Computed values

We ran TM on tetragonal NiPtSi4 (space group P4/mmm, no. 123) and found that its near-Fermi-level density of states (DOS, window half-width ≈ 0.4 eV) is 0.310 states/eV per atom and its mixing energy relative to NiSi2 and PtSi2 in the Fm-3m structure is 25.16 meV atom⁻¹.
We ran PET-OMat-S (machine-learned potential) on Ge substituting for Ga in TiGa2F8 (space group C2/m) (1 in 6) and found that its substitutional energy is 1.15 eV.